First-principles data

Compound	Space group	Case	Functional	Remark	Result
alpha-quartz SiO2	-	Sn_Si–Al_Si center, charge 0, spin 1/2, about C1 symmetry, nucleus: Sn with 4 O at 1.89 to 1.98 Å, part of the defect, 1.98 Å from the atom with the most spin	hybrid DFT (HSE06)	HSE06, which gave the structure, may spread the hole too far	N↑ − N↓ in the atom's Voronoi cell -0.007 electrons; atomic s spin population ρs (PAW sphere) -0.007 electrons; p-orbital spin population in the atom's PAW sphere -0.012 electrons; integrated d spin density inside the atomic PAW sphere 0.006 electrons; f-electron spin density integrated over the atomic PAW sphere 0.004 electrons
GaN (10-10) slab with every top Ga bonded to one NH2 and every top N to one H, plus 1.0 adsorbed HF per nm²	-	surface unit cell of 0.99 nm²	r2SCAN+rVV10	-	mean Bader charge before modification of surface N bonded to 1 H of the added atoms -1.31 e; mean QTAIM (Bader) atomic charge of surface N in the modified surface, 1 added H attached -1.16 e
Cl-terminated Si(100)-(2×1) (one Cl per dimer atom)	-	etch step (*Si)2(*SiCl)CCl → the surface without it + CCl2(g) (CCl2 leaving, with its neighbour's Cl; C in place of the reacting Si atom), 1.18 nm² supercell	HSE06-D3(BJ)//r2SCAN+rVV10	r2SCAN+rVV10 missed its lab check on barriers; a spin crossing wasn't calculated; for the first to leave a perfect terrace; its electronic state is in doubt; the products lie above the transition state; the saddle covers only part of the step	reaction barrier height 5.08 eV
polar Pca2₁ ZrO2 with cation-site fractions of 3.12% Ba and 3.12% W	-	stress-free cell, one SQS of composition Zr30BaWO64, uniform +P to -P reversal, polar ↔ spacer layers	r2SCAN+rVV10	-	V‡ per cation site 34.65 Å^3; computed bandgap energy (at the transition state) 3.13 eV
amorphous In-Zn-O with In:Zn = 1:3	-	In atom (bonded to 5 O; 3.69 Å from the defect) (the lower in shift of 2 such) at an O vacancy with one H 3.9 Å away (charge -1; as H on metal; the missing O was bonded to 1 In and 3 Zn; the metals nearest to the vacant site are Zn at 1.5 Å, Zn at 1.7 Å, Zn at 1.8 Å, Zn at 2.6 Å and Zn at 2.9 Å)	DFT (r2SCAN)	not checked against measurements; a learned potential made the glass; metals trap two of the electrons, and in HSE06 such forms are almost never as stable as charge +1; without the cell's charged background, about 0.2 eV higher per unit of positive charge; with the core hole its sign may differ	initial-state In 1s core-level binding energy shift relative to the In average in the defect-free film -0.32 eV; In 1s BE shift (initial state only, same atom, defective minus pristine) 0.11 eV
InGaZnO4 (R3m) containing 1.4×10²¹ cm⁻³ of Ta_Zn defects (11.1% of Zn sites)	-	ordered uncharged dopants of point symmetry m, crystal with separate gallium and zinc layers, r2SCAN-optimized lattice of the undoped material, spin-orbit effects ignored	LAK on r2SCAN geometries	the same calculation in HSE06 missed its lab check; another form is close in energy, and other methods may prefer it	computed ΔEg on doping (host-like band edges) 0.144 eV
clean Ge(001)-2×1	-	reaction Si3H8(g) → Si3H7* + H* (dissociative adsorption) at the two atoms of one dimer (bare Ge and bare Ge), 2.56 nm² cell	RPBE//r2SCAN+rVV10	not checked against measurements	E_ads of the unreacted molecule (negative = bound) 0.49 eV; overall reaction energy, from the separated reactants to the product -0.64 eV
the gas-phase dissociative electron attachment e⁻ + MgH(NiPr2) → MgH + NiPr2⁻	-	-	CCSD(T)//ωB97X-D3(BJ)	not checked against measurements	0 K thermochemical limit for the reaction 2.40 eV
Si(001)-(2×1), otherwise clean, 1 subsurface C atom under the site	-	reaction BH2* → BH* + H* (decomposition of an adsorbed fragment; the group's H moves to a surface Si atom that is three or more bonds from its site, and its B atom bonds to a surface Si atom that is two bonds from its site) at the two atoms of one dimer (Si-BH2 and Si-H), surface cell area 2.36 nm²	r2SCAN+rVV10	a further reaction gives a lower product; the surface rearranged as it relaxed	difference in zero-point energy between products and reactants (products minus reactants) -0.02 eV
amorphous 3:1:1 indium-gallium-zinc oxide	-	O atom (bonded to 3 In and 1 Zn; 2.95 Å from the defect) at an O vacancy (charge +2; the missing O was bonded to 2 In and 1 Ga; nearest metals Ga at 1.7 Å, In at 2.1 Å, In at 2.3 Å, In at 3.2 Å and Ga at 3.3 Å)	LAK on r2SCAN geometries	such values missed their lab check; a learned potential made the glass	C_Q (e²qQ/h) of ¹⁷O 1.09 MHz
F dopant at the O site of amorphous Ga-Zn-O with cation ratio Ga:Zn = 1:5	-	O site with Ga–O = 1.87 Å and Zn–O = 2.02, 2.03, 2.12 Å before defect formation	DFT (r2SCAN)	a learned potential made the glass; not checked against measurements; one site in one model; includes a lasting rearrangement of the glass	energy change on filling the oxygen vacancy from ½F2 (charge 0 before and +1 after, Fermi level at the conduction band edge, negative if favourable) -5.29 eV; energy change on filling the oxygen vacancy from ½F2 (charge +2 before and +1 after, Fermi level at the conduction band edge, negative if favourable) -4.92 eV
amorphous 4:1:1 indium-gallium-zinc oxide	-	O atom (bonded to 1 In and 2 Zn; 3.09 Å from the defect) at interstitial H (charge +1; as a hydroxyl; nearest metals In at 2.5 Å, In at 2.5 Å, In at 2.8 Å, In at 3.0 Å and In at 3.3 Å)	DFT (r2SCAN)	such values missed their lab check; a learned potential made the glass	C_Q (e²qQ/h) of ¹⁷O 5.36 MHz; asymmetry ηQ of the quadrupole coupling tensor 0.18
the aqueous cleavage of the Si-C bond of Si(OH)2-CH2 in the ring Si(OH)2CH2(SiH2CH2)2 (a cluster model of SiC or SiCO) by HF2⁻	-	3 further explicit waters, etchant at 1 mol/L, associative path	ωB97M-V/SMD//B3LYP-D4	this method missed its lab check	gas-phase ΔEel part of the activation Gibbs energy at 25 °C -36.9 kJ/mol; implicit solvation term in ΔG‡ (25 °C) 124.9 kJ/mol; zero-point energy contribution to the Gibbs free energy of activation at 25 °C 8.3 kJ/mol; thermal correction to ΔH‡ at 25 °C (ZPE not included) -2.4 kJ/mol; -TΔS term in the Gibbs free energy barrier at 25 °C 59.1 kJ/mol
ZrN	#225	freestanding 2.98 nm (100) film, 13-layer slab at 300 K, current in the [011] direction, from site projections within atomic spheres	DFT (r2SCAN)	-	ballistic conductance projected onto layer 1 from the top (Zr + N), normalized to the total 7.2 %; ballistic conductance projected onto layer 2 from the top (Zr + N), normalized to the total 8.5 %; ballistic conductance projected onto layer 3 from the top (Zr + N), normalized to the total 7.4 %; ballistic conductance projected onto layer 4 from the top (Zr + N), normalized to the total 7.7 %; ballistic conductance projected onto layer 5 from the top (Zr + N), normalized to the total 7.7 %; ballistic conductance projected onto layer 6 from the top (Zr + N), normalized to the total 7.6 %
Hf0.5Zr0.5O2 (polar orthorhombic, Pca2_1) co-doped with Al on 3.12% and Gd on 3.12% of cation sites, with charge-compensating vacancies on 1.56% of the O sublattice	-	stress-free, one Hf15Zr15AlGdO63 SQS, most favourable unconstrained ferroelectric reversal path identified in a cell of 32 f.u.	HSE06 on r2SCAN+rVV10 geometries	4f levels left out	computed bandgap energy (at the transition state) 5.77 eV
corundum (Al2O3)	-	Y_Al–C_O center, charge +1, spin 1/2, about C1 symmetry, nucleus: Al with 6 O at 1.84 to 1.97 Å, 2.88 Å from the atom with the most spin	PBEsol on HSE06 geometries	a lower, rearranged state exists; the isotropic part lacks core polarization	²⁷Al Fermi contact coupling A_iso 22.5 MHz; ²⁷Al dipolar hyperfine coupling b (A∥ = a_iso + 2b) 1.87 MHz
gaseous Cr(C13H15)2 (C13H15 has SMILES CC(C)(C)[c-]1ccc2ccccc21)	-	from the solid, SG P21/c, 2 formula units in the primitive cell	r2SCAN on an unrelaxed geometry taken from a crystal	-	energy of the S = 1 state relative to the S = 2 state 57 kJ/mol; energy of the S = 0 state relative to the S = 2 state 168 kJ/mol
amorphous In-Ga-O with In:Ga = 1:5	-	O atom (bonded to 3 Ga; 2.76 Å from the defect) at an O vacancy (charge 0; the missing O was bonded to 3 Ga; nearest metals Ga at 1.5 Å, Ga at 2.0 Å, Ga at 2.1 Å, In at 3.5 Å and Ga at 3.7 Å)	HSE06 on r2SCAN geometries	such values missed their lab check; a learned potential made the glass	C_Q (e²qQ/h) of ¹⁷O 5.00 MHz
reactant complex of the gas-phase abstraction Co(acac)2 + OH → Co(CH3C(O)CHC(CH2)O)(acac) + H2O	-	quintet; acac: acetylacetonate	PBE0-D3(BJ)//ωB97X-D3(BJ)	not checked against measurements	H − H(separated reactants) at 298 K -55.4 kJ/mol
interstitial H near the interface of GeO2 on Ge(001)	-	0.1 Å into the Ge from interface 2, bonded to 1 O at charge +1, bonded to 1 O at charge -1	DFT (r2SCAN)	one site in one model; shallow levels aren't counted	charge state of lowest formation energy over the whole Ge band gap 1 e
α-quartz GeO2	-	F_O–F_O center, charge -1, spin 1/2, about C1 symmetry, nucleus: Ge with 3 O at 1.81 to 1.82 Å and 1 Ge at 2.67 Å, 2.67 Å from the atom with the most spin	DD-PBE0 on HSE06 geometries	this charge is never the stable one; the isotropic part lacks core polarization	⁷³Ge Fermi contact hyperfine interaction -655 MHz; anisotropic ⁷³Ge hyperfine coupling constant b (A∥ = a + 2b) -9.40 MHz
baddeleyite-type HfO2	-	Rh_i center, lowest-energy structure taken separately for each charge	hybrid DFT (HSE06)	not checked against measurements	variation in defect formation energy with Fermi level at the top of the valence band, charge state -1, isotropic volume change of -1.5% 185 meV; variation in defect formation energy with Fermi level at the top of the valence band, charge state -1, isotropic volume change of +1.5% -161 meV; formation energy at -2% (001) biaxial strain relative to the unstrained crystal, charge state -1, Fermi level at the valence band maximum 520 meV; formation energy at +2% (001) biaxial strain relative to the unstrained crystal, charge state -1, Fermi level at the valence band maximum -422 meV; strain-induced shift in formation energy for charge state q = -1 with EF at the valence band maximum, uniaxial stress along [100], ε = -1% 75 meV; strain-induced shift in formation energy for charge state q = -1 with EF at the valence band maximum, uniaxial stress along [100], ε = +1% -71 meV
diffusion of the pair of substitutional Co and a vacancy on Ni sites along the (110) twin boundary in MnP-type NiSi	-	-	DFT (r2SCAN)	not checked against measurements	E_seg relative to the same defect in bulk NiSi (negative = bound) -0.45 eV
B4 ZnO	-	Co_Zn center, neutral defect with 3 unpaired electrons, concentration 1 × 10²⁰ cm⁻³	HSE06 (partly with r2SCAN force constants) + T-matrix and Boltzmann transport	the same calculation in r2SCAN missed its lab check; leaves out scattering by the defect's spin or reorientation; the change in the bonds probably reaches beyond the atoms calculated	κ_lat perpendicular to c at 300 K 53.2 W m-1 K-1; κL ∥ c at 300 K 55.1 W m-1 K-1
amorphous 1:3:6 indium-gallium-zinc oxide	-	O atom (bonded to 4 Zn; 3.25 Å from the defect) at interstitial H (charge -1; as a hydroxyl; nearest metals Zn at 2.6 Å, Zn at 2.7 Å, Zn at 2.9 Å, Ga at 3.0 Å and In at 3.2 Å)	DFT (r2SCAN)	not checked against measurements; a learned potential made the glass; it may ionize in a larger cell; metals trap two of the electrons, and in HSE06 such forms are almost never as stable as charge +1; without the cell's charged background, about 0.2 eV higher per unit of positive charge; with the core hole its sign may differ	initial-state O 1s core-level binding energy shift relative to the O average in the defect-free film 0.18 eV; O 1s BE shift (initial state only, same atom, defective minus pristine) 0.03 eV
Al3Hf	#139	freestanding 1.41 nm (112) film, Al3Ti-type (D0₂₂), 6 atomic layers, at 300 K, current direction [11-1]	DFT (r2SCAN)	not checked against measurements	ballistic-limit G/W (chemical potential shift Δμ = -0.2 eV) 6.78 G₀/nm; ballistic-limit G/W (chemical potential shift Δμ = -0.1 eV) 6.32 G₀/nm; ballistic-limit G/W (chemical potential shift Δμ = +0.1 eV) 7.03 G₀/nm; ballistic-limit G/W (chemical potential shift Δμ = +0.2 eV) 6.45 G₀/nm
AlN(0001) with θ(F) = 3/4 ML, 1 ML being one per top Al	-	recoil ejection of AlF from the surface, AlF launched as a whole with 13.59 eV along the outward normal, its Al having 3 bonds to surface N and lying 1.67 Å below the outermost atom, 1.00 nm² surface cell, T = 0 K, single trajectory	r2SCAN molecular dynamics	-	AlF height at 7.2 fs relative to its initial position 0.53 Å; AlF height at 14.85 fs relative to its initial position 1.04 Å; AlF height at 23.82 fs relative to its initial position 1.53 Å; AlF height at 36.22 fs relative to its initial position 2.04 Å; AlF height at 55.01 fs relative to its initial position 2.55 Å; AlF height at 77.46 fs relative to its initial position 3.05 Å
amorphous In-Zn oxide (In:Zn = 1:2)	-	Zn atom (bonded to 4 O at 1.91 to 2.03 Å), defect-free, quenched sample 5	LAK on r2SCAN geometries	such values missed their lab check; a learned potential made the glass	⁶⁷Zn NQCC (C_Q) -19.0 MHz
hexagonal La2O3	-	O_i center, spin-polarized, total moment 0 μB at charge state +2 and 1 μB at charge state +1, not the lowest-energy structure but a metastable one at charge state +1	DFT (r2SCAN)	one charge is never the lowest (negative U); one vibration describes it poorly; such values missed their lab check	effective phonon energy at charge +2, +2/+1 configuration coordinate 51 meV; effective phonon energy at charge +1, +2/+1 configuration coordinate 23 meV
rutile TiO2	-	Mg_Ti–F_O center, charge 0, spin 1/2, about C1 symmetry, nucleus: Ti with 6 O at 1.85 to 2.11 Å, 2.11 Å from the atom with the most spin	DD-PBE0 on HSE06 geometries	this charge is never the stable one	A_iso(⁴⁷Ti) 2.68 MHz; A_dip(⁴⁷Ti) (A∥ = A_iso + 2A_dip) -0.19 MHz; nuclear quadrupole coupling constant CQ of ⁴⁷Ti -13.5 MHz; N↑ − N↓ in the atom's Voronoi cell -0.023 electrons
the gas-phase protolysis SiH2I2 + (CH3)2NNH2 → SiHI2NHN(CH3)2 + H2	-	-	ωB97M-V//ωB97X-D3(BJ)	this method missed its lab check on activation energies	enthalpy of the singlet transition state relative to the separated reactants at 298 K 135.6 kJ/mol
atomic Ir adsorbed on Ir(100)	-	-	r2SCAN+rVV10//rev-vdW-DF2	the same calculation in rev-vdW-DF2 missed its lab check	ΔE_form vs. Ir(s) 0.91 eV